DFT results

Calculations on monoclinic europium(II) orthosilicate (Eu₂SiO₄) in C2/m (gap: HSE06, wavelength: 589, thickness: 500) with r2SCAN with independent particles and HSE06's gap yield an electronic contribution to the relative permittivity at the independent-particle level of 4.00. With r2SCAN+rVV10, we obtain for monoclinic F₆GaTl₃ in C2/m a mean atomic volume of 17 Å³/atom.